{"formula": "bare Si(100), with buckled dimers (p(2×2)) versus amorphous Si2N2O with 1.7 NH2, 3.4 OH and 3.4 NH per nm²", "case": "initial uptake of AsH3 with no inhibitor, at 10 Pa precursor", "xc": "transition-state theory on r²SCAN+rVV10 (no better than guessing on published processes)", "remark": "this method missed its lab check on sticking probabilities; first steps on ideal surfaces, not a film's selectivity; one patch of a glass that a learned potential made; the limits are for a further step that takes 1 s or no time; the slab has a lower form; this approach missed its lab check on selectivity", "lower bound on log10 of the ratio of the uptake rate on bare Si to that on Si2N2O at 500 °C": 12.8, "lower bound on log10 of the ratio of the uptake rate on bare Si to that on Si2N2O at 600 °C": 10.0, "log₁₀ of the bare Si to Si2N2O uptake-rate ratio at 500 °C (upper limit)": 15.2, "log₁₀ of the bare Si to Si2N2O uptake-rate ratio at 600 °C (upper limit)": 14.9}